Calculated properties

Calculations on the gas-phase oxidative addition MoCl4 + H2 → MoH2Cl4 with ωB97X-D3(BJ) yield an atomic charge of Mo in the first reactant from Hirshfeld population analysis of 0.61 e, an interatomic distance of the second reactant's H–H bond involved in the reaction of 0.76 angstrom and a Mayer bond order (MBO) of the second reactant's reacting H–H bond of 1.00.

Calculations on the gas-phase oxidative addition Mo(CO)5 + HCl → MoHCl(CO)5 with ωB97X-D3(BJ) yield an atomic charge of Mo in the first reactant from Hirshfeld population analysis of 0.27 e, an internuclear distance of the reacting Cl–H bond in the second reactant of 1.28 angstrom, a Cl–H Mayer bond order in the second reactant (reacting bond) of 0.99 and a Hirshfeld (stockholder) charge of chlorine in the second reactant of -0.13 e.

Calculations on the gas-phase oxidative addition MoCp(CO)(NO) + NH3 → MoH(NH2)Cp(CO)(NO) with ωB97X-V yield an atomic charge of Mo in the first reactant from Hirshfeld population analysis of 0.43 e.

Calculations on the gas-phase oxidative addition Mo(CO)5 + CH4 → MoH(CH3)(CO)5 with ωB97X-D3(BJ) yield an atomic charge of Mo in the first reactant from Hirshfeld population analysis of 0.27 e, an internuclear distance of the reacting C–H bond in the second reactant of 1.10 angstrom, a C–H Mayer bond order in the second reactant (reacting bond) of 1.00 and a Hirshfeld (stockholder) charge of carbon in the second reactant of -0.17 e.

Calculations on the gas-phase reaction MoOF4 + Si(OH)(CH3)(OSiH3)2 → Mo(OSi(CH3)(OSiH3)2)(OH)F4 (second reactant: a molecular model of a silanol beside a methyl; surface modeled: a low-k organosilicate) with ωB97X-D3(BJ) yield an atomic charge of Mo in the first reactant from Hirshfeld population analysis of 1.13 e, an internuclear distance of the reacting H–O bond in the second reactant of 0.96 angstrom and a H–O Mayer bond order in the second reactant (reacting bond) of 0.93.

Calculations on the oxidative addition reaction Mo(CO)5 + H2O → MoH(OH)(CO)5 in the gas phase with ωB97X-D3(BJ) yield an atomic charge of Mo in the first reactant from Hirshfeld population analysis of 0.27 e, an internuclear distance of the reacting O–H bond in the second reactant of 0.96 angstrom, an O–H Mayer bond order in the second reactant (reacting bond) of 1.00 and a Hirshfeld (stockholder) charge of oxygen in the second reactant of -0.33 e.

Calculations on the addition channel of the gas-phase MoO2I2 + HCHO reaction leading to Mo(HCOO)(OH)I2 with ωB97X-D3(BJ) yield an atomic charge of Mo in the first reactant from Hirshfeld population analysis of 0.75 e, an internuclear distance of the reacting H–C bond in the second reactant of 1.12 angstrom and a H–C Mayer bond order in the second reactant (reacting bond) of 0.94.

With ωB97X-D3(BJ), we obtain for the addition channel of the gas-phase MoO2Br2 + HI reaction leading to MoO(OH)Br2I an atomic charge of Mo in the first reactant from Hirshfeld population analysis of 0.83 e, an internuclear distance of the reacting H–I bond in the second reactant of 1.61 angstrom and a H–I Mayer bond order in the second reactant (reacting bond) of 0.99.

With ωB97X-D3(BJ), we obtain for the oxidative addition reaction Mo(C6H6)(CO)2 + SiH4 → MoH(C6H6)(SiH3)(CO)2 in the gas phase an atomic charge of Mo in the first reactant from Hirshfeld population analysis of 0.32 e, an internuclear distance of the reacting Si–H bond in the second reactant of 1.48 angstrom, a Si–H Mayer bond order in the second reactant (reacting bond) of 0.96 and a Hirshfeld (stockholder) charge of silicon in the second reactant of 0.29 e.